With DFT (r2SCAN), we obtain for ScWN3 (Cc) (spin polarization neglected) a calculated density of 7.76 g/cc and a crystal binding energy relative to isolated atoms of 6.38 eV/atom. Calculations on Cu8Mg4Ge4Te15Se (Cm) with HSEsol yield a formation energy per atom of -0.39 eV/atom. With r2SCAN+rVV10, we obtain for Ca4NiGa3 (Pmm2) an elongation of the Wulff polyhedron of 1.16, a flatness of the equilibrium crystal shape of 1.32, a percentage area of the main crystallographic form in the equilibrium habit of 35 %, a weighted surface energy of the Wulff shape of 0.819 J m-2, a 5 nm particle formation energy of -0.242 eV/atom and a sphericity of the Wulff shape of 0.90. Calculations on Hf8GeSi7 (P-1) with DFT (r2SCAN) yield a total magnetic moment per atom of 0.00 μB per atom. Calculations on ZrRh (Pm-3m) with DFT (r2SCAN) yield a formation energy per atom of -0.79 eV/atom. With DFT (r2SCAN), we obtain for the (110) surface of Pd2Sb (I4/mmm) a workfunction of 4.67 eV. Calculations on calcium triphosphide (CaP3) (C2/m) with hybrid DFT (HSE06) yield a theoretical Eg of 0.70 eV. Calculations on CdAlAsSe (R3m) with hybrid DFT (HSE06) yield a theoretical Eg of 2.01 eV. Calculations on Pd6S (P-31c) with RPBE (remark: +3.72 eV on another face) yield a *OOH adsorption energy ΔE from RPBE of 4.18 eV. With DFT (r2SCAN), we obtain for Cu2AlBSe4 (I-4) a mean atomic volume of 19.2 Å³/atom. Calculations on a (112)-oriented Al2AsP surface (P-4m2) with r2SCAN+rVV10 yield a VBM depth below vacuum of 5.77 eV. With r2SCAN+rVV10, we obtain for α-Cs2MoO4 (Pnma) a calculated density of 4.53 g/cc, an E_hull (compound itself excluded from the hull) of -152 meV/atom and a crystal binding energy relative to isolated atoms of 5.03 eV/atom. In the lab, it shows a density of 4.38 g/cm³ (orthorhombic, 298 K). With r2SCAN+rVV10, we obtain for interstitial Fe in Hg2Cd2ZnTe5 (I-4m2) (remark: with one Hg atom pushed out of its site) an excess volume of the cell with one added Fe atom over the pristine cell of 6.4 Å^3. With DFT (r2SCAN), we obtain for Mn2Pd6B (P4/mmm) a calculated density of 9.67 g/cc, an E_hull (compound itself excluded from the hull) of 66 meV/atom, a crystal binding energy relative to isolated atoms of 4.52 eV/atom and a density of states at the Fermi energy of 0.20 per eV per atom. With DFT (r2SCAN), we obtain for YMoN2 (P2/c) a formation energy per atom of -1.14 eV/atom. With DFT (r2SCAN), we obtain for W24Mo7Sb (Fm-3m) a total magnetic moment per atom of 0.00 μB per atom. With hybrid DFT (HSE06), we obtain for osmium disilicide (OsSi2) (Cmce) a theoretical min. direct gap of 1.60 eV and a theoretical fundamental gap including spin–orbit effects of 1.45 eV. Experiment gives OsSi2 (Cmce) a band gap of 1.4 eV (β-FeSi2 type, orthorhombic, 300 K, indirect). With r2SCAN+rVV10, we obtain for Y3InO6 (Ibca) a formation energy per atom of -3.38 eV/atom. With DFT (r2SCAN), we obtain for LaCuIn5 (P4/mmm) a bulk modulus B0 of 59 GPa. Calculations on CaSn2As2 (R-3m) with r2SCAN+rVV10 yield a theoretical Eg of 0.00 eV. Calculations on Zn12HfGe5O24 (P1) with r2SCANh yield a total magnetic moment per atom of 0.00 μB per atom. With DFT (r2SCAN), we obtain for MgNb3Ru4 (Im-3m) a modulus of rigidity (G) of 100 GPa and a Young modulus of 262 GPa. Calculations on Pd7Au (Fm-3m) with DFT (r2SCAN) yield a bulk modulus B0 of 179 GPa. With DFT (r2SCAN), we obtain for BaCu2Ga2 (I4/mmm) a total magnetic moment per atom of 0.00 μB per atom. Calculations on SrV4O9 (P4/n) with r2SCANh yield a total magnetic moment per atom of 0.00 μB per atom. With DFT (r2SCAN), we obtain for In8SbAs7 (F-43m) a modulus of rigidity (G) of 27 GPa and a Young modulus of 71 GPa. With the study of adsorption in HSE06 (starting from r2SCAN's structures), we obtain for a (100)-oriented diamond cubic silicon surface a HSE06 ΔE_ads(H) of -0.90 eV. Calculations on Sc2WRu3 (Cmmm) with DFT (r2SCAN) yield a modulus of rigidity (G) of 101 GPa and a Young modulus of 259 GPa. Calculations on Mg2TaIr3 (Cmmm) with DFT (r2SCAN) yield a bulk modulus B0 of 192 GPa. With r2SCAN+rVV10, we obtain for a (320)-oriented SiAs4S8 surface (F-43m) an E_surf of 0.27 J m-2. With r2SCAN+rVV10, we obtain for a (011)-oriented YIrCu surface (Imma) an E_surf of 2.05 J m-2. Calculations on Mg16Co15PbGe16 (I-42m) with DFT (r2SCAN) yield a bulk modulus B0 of 84 GPa.